| Compound | Space group | System | Theory | Result |
|---|---|---|---|---|
| MgScPtCu | F-43m, #216 | - | HSE06 | density of electronic states g(E) within roughly 0.4 eV on either side of the Fermi level 0.466 states/eV per atom |
| Y6PdBi2 (10-10) surface | P-62m, #189 | film 7.2 angstroms in thickness | r2SCAN | vacuum work function 3.12 eV |
| MgZn6Se7 | R3m, #160 | neutral Se vacancy (site 7 of 7), 42-atom supercell | r2SCAN0 | calculated largest energy gap near the Fermi level 3.243 eV; calculated highest occupied to lowest unoccupied eigenvalue gap 3.243 eV |
| TiTaNbRh | P4mm, #99 | - | PET-OMat-S (machine-learned potential) | shear modulus (VRH average) 52.40 GPa; Young's modulus (Voigt–Reuss–Hill average) 143.2 GPa; C11 224.4 GPa; C12 181.1 GPa; C13 137.2 GPa; C33 248.5 GPa |
| Ir2CoAl4 | R-3m | - | r2SCAN | volume 14.3 A^3/atom |
| TiNbPdZn (110) surface | P4mm, #99 | film 7.9 angstroms in thickness | r2SCAN+D3(BJ) | density of electronic states g(E) within roughly 0.2 eV on either side of the Fermi level 0.719 states/eV per atom |
| Hg3STe2 (100) surface | Imm2, #44 | film 11.2 angstroms in thickness | PBEsol | calculated VBM–CBM gap 0.45 eV |
| Mg6Sb2N | Fm-3m, #225 | - | PET-MAD-S 1.6 (machine-learned potential) | shear modulus (VRH average) 21.92 GPa; Young's modulus (Voigt–Reuss–Hill average) 58.18 GPa; C11 81.76 GPa; C12 43.05 GPa; C44 23.82 GPa; highest Γ-point phonon frequency of the simulation cell 447.0 1/cm |
| Ti8In (100) surface | I4/mmm, #139 | film 13.3 angstroms in thickness | HSE06 | calculated VBM–CBM gap 0.00 eV |
| LaIrAl2 (11-20) surface | R3m, #160 | film 6.5 angstroms in thickness | r2SCAN | density of electronic states g(E) within roughly 0.2 eV on either side of the Fermi level 0.678 states/eV per atom |
| Zr3Pt3ZnAl2 | - | (010)-oriented film, film thickness ca. 12 Å, Miller–Bravais indices {10-10} in the underlying hexagonal lattice | PBEsol | vacuum work function 4.07 eV |
| Ta2RhC | R-3m | Mo substituting for Ta, 1 in 14 | PBEsol | substitution energy 0.90 eV |